With HSE06, we obtain for Cs2Li4Ac2BiSb3 [Cm] a calculated smallest direct gap of 1.266 eV.